First-principles data

r²SCAN predicts that Co2RuIr2 in P-3m1 has an elastic constant C11 of 570 GPa, an elastic constant C12 of 197 GPa, an elastic constant C13 of 142 GPa, an elastic constant C33 of 536 GPa, an elastic constant C44 of 136 GPa and an elastic constant C14 of 18.5 GPa.
r²SCAN gives FePt5 in C2/m, #12 an elastic constant C44 of 63.0 GPa, an elastic constant C55 of 97.0 GPa, an elastic constant C66 of 100 GPa, an elastic constant C15 of -12.2 GPa, an elastic constant C25 of 12.9 GPa and an elastic constant C35 of 5.3 GPa.
r²SCAN predicts that S6SnV3 in P6_3/mcm, #193 has an elastic constant C11 of 132 GPa, an elastic constant C12 of 24.4 GPa, an elastic constant C13 of 20.0 GPa, an elastic constant C33 of 93.8 GPa and an elastic constant C44 of 28.5 GPa.
r2SCAN+rVV10 gives C6H6N4O8 in P-1, #2 an elastic constant C45 of -1.1 GPa, an elastic constant C46 of -2.3 GPa and an elastic constant C56 of -0.6 GPa.